DFT results

r²SCAN gives SrMgTe2 (R-3m, No. 166) a bulk modulus of 41 GPa. HSE predicts that NbO2 (P21/c, No. 14) has a computed least direct gap of 1.57 eV. r²SCAN gives the (0001) surface of Sr4Zn3Al3Si17 (R3c, No. 161) a surface energy of 0.83 J/m2. r²SCAN predicts that Hf10Pt3B17 (Cmcm, No. 63) has a computed band gap of 0.00 eV. r²SCAN gives In18WN20 (P21/m, No. 11) a computed band gap of 0.41 eV. r2SCAN+rVV10 predicts that the (010) surface of monoclinic SrAl2O4 has a surface energy of 1.62 J/m2. r2SCAN+U+rVV10 gives TlNi2GeO3(AsO4) (R-3, No. 148) a largest atomic moment of 1.72 μB, a magnetisation of 0.00 T and a lead of parallel spins over the best other order of -2.6 meV per magnetic atom. r²SCAN predicts that the point defect H_i in cubic SnTe has a volume that one added H atom takes up of 30.3 Å³ and a change of the cell's net moment with one H atom added of 0.00 μB. r²SCAN gives LuAu3Sc2O6 (P63/mcm, No. 193) a magnetic moment of 0.00 μB/atom. OFR2 predicts that TiSi39C40 (Pm, No. 6) has a volume of 10.5 Å³/atom. r2SCAN+rVV10 gives W7Se22 (P1, No. 1) a formation energy of -0.41 eV/atom. GGA-PBEsol gives Ba2La5As2Se3S2 (I4/mmm) a density of 5.88 g/cm³, an energy above competing phases of 45 meV/atom and a states at Fermi level of 0.34 per eV per atom. r²SCAN gives Ca3SnGe2(BO3)6 (P-1, No. 2) a volume of 10.3 Å³/atom. r²SCAN predicts that Cs3KLi2(PO4)2 (P1, No. 1) has a shear modulus of 24 GPa and a Young's modulus of 63 GPa. r2SCAN+rVV10 gives Na2HI (P4/nmm, No. 129) a volume of 23.0 Å³/atom. r²SCAN gives thortveitite-type Mg2As2O7 (C2/m, No. 12) a density of 3.97 g/cm³, an energy above competing phases of -3 meV/atom and a cohesive energy of 4.69 eV/atom. As measured, it has a density of 3.982 g/cm³ (thortveitite type, directly measured density).